Formula, Symmetry, Functional, Shear modulus (Hill average) [GPa], Young's modulus (Hill average) [GPa]
monoclinic In3P2As, No. 8, GFN1-xTB (tight binding), 21.18, 57.07